1. TiMoCo6 (Pmm2), neutral Co vacancy (site 3 of 4), 32-atom cell: vdW-DF-C09 N(E) within ~0.4 eV of E_F 1.322 states/eV per atom, degree of spin polarisation around E_F -8.06 %, total magnetic moment per cell 6.612 μ_B, largest local spin magnetic moment μ_spin 0.600 μ_B
2. rock-salt HfC, Na substituting for Hf, substituted fraction x = 1/16: rev-vdW-DF2 (remark: doubtful: it includes the strain energy of another functional's geometry) energy of substitution 7.18 eV
3. CoPd2 (C2/m): PBEsol magnetic moment per atom 0.87 μB/atom
4. Sc2GaAlN4 (C2/m): LDA m_h* (harmonic average over directions) 0.615 m0
5. Rb2AgPS4 (P-1), (100)-oriented surface, 11.5 Å thick layer: PET-OMAD-S (machine-learned potential) surface formation energy 0.25 J m-2
6. LiSc2RuO6 (P21/c), neutral O monovacancy (site 2 of 3), 40-atom supercell: r2SCAN (remark: not the ground state) avg. 1NN radial relaxation around the defect (+ outward, − inward) 0.226 Å, largest host-atom relaxation distance 0.602 Å
7. Au3Sb2 (R-3m), Pb substituting for Sb, substituted fraction x = 1/14: r2SCAN+SOC N(E) within ~0.4 eV of E_F 0.429 states/eV per atom
8. DyOF (R-3m), (0001)-oriented surface, 6.3 Å thick layer: PBEsol+SOC magnetic moment per atom 1.64 μB/atom
9. CoNiCuAl3 (P4mm), (110)-oriented surface, 8.1 Å thick layer: SOGGA N(E) within ~0.2 eV of E_F 0.457 states/eV per atom, degree of spin polarisation around E_F -8.97 %, largest local spin magnetic moment μ_spin 0.262 μ_B
10. LaRuPd2Al4 (R-3m), neutral interstitial N atom, 32-atom supercell: PBEsol N(E) within ~0.4 eV of E_F 0.385 states/eV per atom
11. CsCl-type CaPd, neutral interstitial O atom, 32-atom cell, Ca-rich growth conditions: r2SCAN E_f -3.92 eV
12. Ba2TiRuO6 (P4/mmm), neutral antisite Ti on the Ba sublattice, 30-atom simulation cell, with respect to the elemental phases: LDA (remark: doubtful: it includes the strain energy of another functional's geometry) E_f 2.72 eV
13. WSSe (Pm), two-dimensional (2D) nanosheet, 2-layer: LDA conduction-band effective mass 0.41 m0
14. CaCu3PdZn2 (Fmm2): PBEsol N(E) within ~0.4 eV of E_F 0.343 states/eV per atom, ΔE_mix vs. I4/mmm CaCu4Zn2 and I4/mmm CaPd4Zn2 -29.41 meV per atom
15. MgYRh (Pnma), (001) surface, 12.7 Å film: SevenNet-0 (machine-learned potential) surface formation energy 1.00 J m-2
16. PbSnS2 (Pmmn), (010)-oriented surface, 5.8 Å thick layer: HSE06 (remark: doubtful: it includes the strain energy of another functional's geometry) surface formation energy 0.01 J m-2
17. Na6CdGe2 (C2/m): HSE06 N(E) within ~0.2 eV of E_F 0.049 states/eV per atom
18. SrLaNiO4 (Cmcm): r2SCAN N(E) within ~0.4 eV of E_F 0.157 states/eV per atom
19. LiAlTe2 (I-42d): LDA (remark: doubtful: it includes the strain energy of another functional's geometry) E_form -0.68 eV/atom
20. BaSrGa4O8 (P-31m), neutral O monovacancy (4-fold site), 42-atom supercell: PBE0 calculated largest eigenvalue gap in the neighborhood of the Fermi level 4.537 eV, calculated energy gap between occupied and unoccupied states 4.537 eV
21. Ti6CuTe2 (P-62m): PBEsol+DMFT largest lasting magnetic moment of any d shell in the paramagnetic regime 0.162 μ_B, largest equal-time local magnetic moment of any d shell 1.685 μ_B, quasiparticle mass renormalization 1.242
22. HfCoNi4 (F-43m): HSE06 N(E) within ~0.4 eV of E_F 0.370 states/eV per atom, degree of spin polarisation around E_F -25.46 %, largest local spin magnetic moment μ_spin 1.898 μ_B
23. Rb2VF2Cl4 (C2/m), (110)-oriented surface, 11.2 Å thick layer: PBEsol magnetic moment per atom 0.11 μB/atom
24. SrH2PbO2Br2 (Cm): LDA (remark: doubtful: it includes the strain energy of another functional's geometry) E_form -1.79 eV/atom
25. Hf2AlSi2 (Immm), neutral Al monovacancy, 30-atom supercell: HSE06 N(E) within ~0.4 eV of E_F 0.289 states/eV per atom
26. Y2AuSi2 (P4/mbm): sX-LDA N(E) within ~0.2 eV of E_F 0.446 states/eV per atom
27. BaRu2Ge2 (Fddd), neutral antisite Ru on the Ge sublattice, 30-atom supercell: r2SCAN avg. 1NN radial relaxation around the defect (+ outward, − inward) -0.042 Å, largest host-atom relaxation distance 0.101 Å
28. Hf4MnRh3 (P4/mmm), (110)-oriented surface, 4.5 Å thick layer: PBEsol surface formation energy 1.88 J m-2
29. Ba6O5F (C2/m), (010) surface, 11.6 Å film: HISS N(E) within ~0.2 eV of E_F 0.236 states/eV per atom
30. epsilon-MoO3, Si substituting for Mo, substituted fraction x = 1/8: PBEsol+SOC total magnetic moment per cell 2 μ_B, largest local spin magnetic moment μ_spin 0.961 μ_B, maximum on-site orbital magnetic moment (absolute value) 0.002 μ_B
31. YRuSb2 (P4/nmm), (101) surface, 11.8 Å film: r2SCAN+SOC work function Φ 4.41 eV
32. Pb3GeO8 (P2): TM E_form -1.13 eV/atom